Computed values

a-In-Zn-O (In:Zn = 1:5) containing an H_i defect, model 2 (150 atoms/cell) by DD-PBE0 + transition-state theory with r²SCAN prefactors (remark: a learned potential made the glass; the activation energy is too high, to judge by measurements) → activation energy of the defect diffusion coefficient, charge +1, 100–400 °C 1.25 eV, log10 of the diffusion prefactor in cm²/s (charge +1, 100 to 400 °C) -1.3
SiHCH3* on Si-terminated t-MoSi2(112) by rev-vdW-DF2 (remark: this method missed its lab check) → formation energy taking CH4(g), SiH4(g) and H2(g) as reference states -0.43 eV
gaseous BCl2(OSiH3), name: dichloro(siloxy)borane by ωB97M-V//ωB97X-D3(BJ) (remark: the ion is at best metastable) → B 2p weight in the excess-electron MO of the relaxed anion 33 %, Cl 3p weight in the excess-electron MO of the relaxed anion 17 %, B 2s weight in the excess-electron MO of the relaxed anion 16 %, O 2p weight in the excess-electron MO of the relaxed anion 10 %, Si 3p weight in the excess-electron MO of the relaxed anion 7 %, excess-electron MO fraction outside the free atoms' occupied AO shells (optimized anion) 15 %
amorphous InGaZnO4 of low density (4.75 g/cm³), O atom (bonded to 2 In and 2 Zn; 3.76 Å from the defect) at interstitial H (charge +1; as a hydroxyl; nearest metals In at 2.6 Å, In at 2.6 Å, Ga at 2.8 Å, Zn at 3.4 Å and In at 3.5 Å) by HSE06 on r²SCAN geometries (remark: such values missed their lab check; a learned potential made the glass) → C_Q (e²qQ/h) of ¹⁷O 2.62 MHz
α-cristobalite SiO2(101) with 4.9 single silanols per nm², C atom (in C2H5F4W; bonded to 3 H and C) of the adsorbed product of the step O-WF5* + BEt3 → O-WEtF4* + BEt2F (earlier: WF6 binds at O-H and loses F as HF), coverage 0.61 per nm² by HSE06 ΔSCF on r²SCAN+rVV10 geometries (remark: not checked against measurements; the product may have lower forms) → core-level C 1s binding-energy shift (relative to C bonded to 3 H and C in gaseous BEt3) -0.07 eV
Si(111), with one H on each top Si atom, after adsorbing 6.9 H per nm², 1.15 nm² cell by RPBE//r²SCAN+rVV10 (remark: a rebuilt layer, which a real surface needn't reach; r2SCAN+rVV10 missed its lab check on level shifts) → change in the vacuum level from the unmodified surface, with potentials aligned deep in the slab 0.10 eV
baddeleyite-type HfO2, point defect C_{O}, 4-fold Hf-coordinated O site, mean distance 2.20 Å, total magnetic moment 1 μB for q = -1 and 0 μB for q = -2 by r2SCAN (remark: one charge is never the lowest (negative U); such values missed their lab check) → PL band width W(0 K) for electron capture by the -1 state 0.49 eV
bare Mo(110), C atom (in C8H13Pt; bonded to 3 C, and to Mo of the surface) of the adsorbed product of the step Pt(MeCp)Me3 → Pt(MeCp)Me2* + Me*, coverage 0.89 per nm² by r²SCAN ΔSCF on r²SCAN+rVV10 geometries (remark: its lab check passed, but had no case like this; the product may have lower forms) → C 1s XPS peak position on a Fermi-referenced binding-energy scale calibrated with one measured line 284.00 eV
a-Si3N4 with 4.3 NH2/nm² and 4.3 NH/nm², reaction N-H* + MoCl5 → N-MoCl4* + HCl at a full inhibitor layer of benzotriazole (bound by benzotriazole + NH2* → C6H4N3* + NH3; 3.4 per nm²), 1.16 nm² periodic slab model by optB88-vdW//r²SCAN+rVV10 (remark: not checked against measurements; a higher saddle may lie on the way; an unconfirmed saddle; its edge-sharing tetrahedra may be unusually reactive; one patch of a glass that a learned potential made; the slab has a lower form) → energy of the transition state with respect to the separated reactants 1.65 eV, activation barrier from the adsorbed state 2.57 eV, ΔE_TS = E_TS(with inhibitor) − E_TS(without inhibitor), best site on each surface 2.67 eV
elementary step Ru(PF3)5* → Ru(PF3)4* + PF3* on Ru(0001) at an N precoverage of 3.8 nm⁻², periodic surface cell of 1.59 square nanometres by r²SCAN+rVV10//rev-vdW-DF2 (remark: this method puts whole depositions too far uphill; an adsorbed state may be short-lived) → energy of reaction with all species adsorbed separately -2.62 eV
α-Al2O3, point defect Ag_{Al} by DD-RSH-CAM → highest thermodynamically stable charge state 2 e, lowest stable charge state -2 e
CH3CH(ads) → CH3C(ads) + H(ads) on the Ir(111) surface by RPBE//rev-vdW-DF2 (remark: the saddle is mainly another motion than the bond's breaking) → activation energy from the adsorbed reactant 0.00 eV